Simulation summary

Crystal & Symmetry & Theory & Energy width ΔE of the transparent range above the lowest plasmon resonance [eV] & Spectral width of the hyperbolic region [eV] & Chroma in the L*a*b* color space & L* value & a* & b* value \\
\hline
aluminium diboride & P6/mmm & r2SCAN meta-GGA & 0.70 & 0.17 & 14 & 81 & 5 & 13.1 \\